Simulation summary

When Li2PdO2(001) [Immm] with a TiSi2(111) [Fddd] overlayer is calculated with r2SCAN+rVV10, the shortest interfacial contact distance is 1.78 Å and the interface dipole is 1.85 eV. When CaSnF6(01-12) [R-3] with a Pt2Si(100) [I4/mmm] overlayer is calculated with r2SCAN+rVV10, the shortest interfacial contact distance is 2.66 Å and the interface dipole is -0.24 eV. When YInO3(11-20) [P6_3cm] with a Hf(0001) [P6_3/mmc] overlayer is calculated with r2SCAN+rVV10, the shortest interfacial contact distance is 2.01 Å and the interface dipole is 1.50 eV. We ran r2SCAN+rVV10 on CsCl(110) [Pm-3m] with a Ni3N(0001) [P6_322] overlayer and found that its shortest interfacial contact distance is 2.38 Å and its interface dipole is 3.06 eV. We ran r2SCAN+rVV10 on Sb2S3(100) [Pnma] with a ScGe2(010) [Cmcm] overlayer and found that its shortest interfacial contact distance is 2.63 Å and its interface dipole is -1.37 eV. When AgAuF4(112) [I4/mcm] with a NiSi2(111) [Fm-3m] overlayer is calculated with r2SCAN+rVV10, the shortest interfacial contact distance is 1.61 Å and the interface dipole is -2.23 eV. We ran r2SCAN+rVV10 on AlAs(110) [F-43m] with a NbPd3(001) [I4/mmm] overlayer and found that its shortest interfacial contact distance is 2.36 Å and its interface dipole is 0.54 eV. We ran r2SCAN+rVV10 on MgAl2O4(110) [Fd-3m] with a Pd3S(110) [Cmcm] overlayer and found that its shortest interfacial contact distance is 2.08 Å and its interface dipole is 0.67 eV. When PtF4(110) [Fdd2] with a Pd7Se4(010) [P2_12_12] overlayer is calculated with r2SCAN+rVV10, the shortest interfacial contact distance is 2.19 Å and the interface dipole is -2.54 eV. When PtS(100) [P4_2/mmc] with a MoTe2(001) [P2_1/m] overlayer is calculated with r2SCAN+rVV10, the shortest interfacial contact distance is 2.70 Å and the interface dipole is -0.31 eV. When MgSiAs2(101) [I-42d] with a TiAl(110) [P4/mmm] overlayer is calculated with r2SCAN+rVV10, the shortest interfacial contact distance is 2.46 Å and the interface dipole is 0.24 eV. When Na2S5(110) [Pnma] with a PtSn2(110) [Fm-3m] overlayer is calculated with r2SCAN+rVV10, the shortest interfacial contact distance is 2.42 Å and the interface dipole is 1.08 eV. When Pmmn CuTe(001) on R-3m GaGeTe(0001) is calculated with r2SCAN+rVV10, the shortest interfacial contact distance is 3.85 Å and the interface dipole is -0.03 eV. When Zr3GeO8(101) [I-42m] with a LaMg(111) [Pm-3m] overlayer is calculated with r2SCAN+rVV10, the shortest interfacial contact distance is 2.14 Å and the interface dipole is 0.13 eV. When MgMoO4(110) [C2/m] with a ScAl3(110) [Pm-3m] overlayer is calculated with r2SCAN+rVV10, the shortest interfacial contact distance is 1.77 Å and the interface dipole is -0.05 eV. When SiC(100) [F-43m] with a SrGa4(112) [I4/mmm] overlayer is calculated with r2SCAN+rVV10, the shortest interfacial contact distance is 1.96 Å and the interface dipole is -2.34 eV. We ran r2SCAN+rVV10 on CuRhO2(01-12) [R-3m] with a TiO(20-1) [C2/m] overlayer and found that its shortest interfacial contact distance is 1.92 Å and its interface dipole is -1.99 eV. When ZnSnAs2(100) [I-42d] with a GaSb(100) [F-43m] overlayer, coincidence cell 3 is calculated with r2SCAN+rVV10, the shortest interfacial contact distance is 2.45 Å. We ran r2SCAN+rVV10 on GeO2(10-10) [P3_121] with an AgGaTe2(101) [I-42d] overlayer and found that its shortest interfacial contact distance is 1.79 Å. When RbSmO2(0001) [R-3m] with a TiN(100) [Fm-3m] overlayer is calculated with r2SCAN+rVV10, the shortest interfacial contact distance is 3.39 Å and the interface dipole is 1.22 eV. We ran r2SCAN+rVV10 on AlPO4(0001) [P3_121] with a Zn(0001) [P6_3/mmc] overlayer and found that its shortest interfacial contact distance is 1.93 Å and its interface dipole is -0.26 eV. We ran r2SCAN+rVV10 on RbPrSe2(10-14) [R-3m] with an IrO2(100) [P4_2/mnm] overlayer and found that its shortest interfacial contact distance is 2.21 Å and its interface dipole is 2.40 eV. When BaS3(001) [P-42_1m] with a HfSiS(001) [P4/nmm] overlayer is calculated with r2SCAN+rVV10, the shortest interfacial contact distance is 3.30 Å and the interface dipole is 0.07 eV. We ran r2SCAN+rVV10 on AlP(110) [F-43m] with a Rh(110) [Fm-3m] overlayer and found that its shortest interfacial contact distance is 2.15 Å and its interface dipole is -0.32 eV.